First-principles data

A neutral Al vacancy (site 2 of 2) in dhcp Al (P63/mmc) (36-atom cell) was studied in r2SCAN meta-GGA (remark: doubtful), where its N(E) within ~0.4 eV of E_F equals 0.350 states/eV per atom.
Within optB88-vdW, Pt₂CuAl (Pmmm) is found to have a N(E) within ~0.4 eV of E_F of 0.242 states/eV per atom.
NpCuPO (P4/nmm) was studied in vdW-DF2, where its N(E) within ~0.4 eV of E_F equals 1.012 states/eV per atom, its spin polarization ratio near the Fermi energy equals 92.19 % and its max. atomic spin moment m_s equals 3.213 Bohr magnetons.
A neutral Ga-on-Ni antisite in LaRh₂NiGa₄ (R3̄m) (32-atom cell) was studied in DFT (PBEsol), where its N(E) within ~0.4 eV of E_F equals 0.501 states/eV per atom.
N substituting for S (site 2 of 4) in a sheet of TaMo3S4Se4 (1 in 12) was studied in r2SCAN meta-GGA, where its N(E) within ~0.4 eV of E_F equals 0.274 states/eV per atom.
Y₇Pd₂S₂ (Imm2) was studied in HSE06 hybrid DFT, where its N(E) within ~0.4 eV of E_F equals 0.664 states/eV per atom.
A neutral vacancy on the Ag sublattice in Ag₆Al (R3̄) (28-atom cell) was studied in DFT-LDA, where its N(E) within ~0.4 eV of E_F equals 0.287 states/eV per atom.
Within DFT (PBEsol), P substituting for O (next to 2 Hf and 1 Nb) in HfNbO4 (P-421m) (1 in 16) is found to have a N(E) within ~0.4 eV of E_F of 0.459 states/eV per atom.